First-principles data

crystal  space group  system  theory  result  experiment
CuAlW₂O₈  P2, no. 3  -  SevenNet-0 (machine-learned potential)  lowest optical phonon at the zone centre (negative if imaginary) 87.44 cm⁻¹  -
ZnHg₄S₅  I-4m2, no. 119  -  Stillinger-Weber (force field)  lowest optical phonon at the zone centre (negative if imaginary) 35.29 cm⁻¹  -
Rh₂S₃ (rhodium(III) sulfide)  R-3c, no. 167  6 GPa  DFT-r2SCAN  lowest optical phonon at the zone centre (negative if imaginary) 166.1 cm⁻¹  -
HfTiO4  I-4m2  +0.75% biaxial strain in the (001) plane  DFT-PBE  lowest optical phonon at the zone centre (negative if imaginary) -169.1 cm⁻¹; mean electronic relative permittivity 5.408; long-wavelength refractive index (mean over directions) 2.325; birefringence (extraordinary less ordinary index) -0.143  HfTiO4 (orthorhombic, Pbcn): refractive index = 2.2 (film, at 550 nm, annealed, XPS Hf:Ti 0.38:0.62)
Pb₃BrI₅  P3m1, no. 156  -  rVV10  lowest optical phonon at the zone centre (negative if imaginary) 15.11 cm⁻¹  -
HfSSe  -  nanosheet, +1.6% in-plane biaxial strain  DFT-PBE  lowest optical phonon at the zone centre (negative if imaginary) 105.1 cm⁻¹  -
NaLaO₂ (sodium lanthanum oxide)  I4₁/amd, no. 141  -  DFT-PBE  lowest optical phonon at the zone centre (negative if imaginary) 79.93 cm⁻¹  -
Pb₂TiSnO₆  Pmm2, no. 25  -  SevenNet-l3i5 (machine-learned potential)  lowest optical phonon at the zone centre (negative if imaginary) -64.93 cm⁻¹  -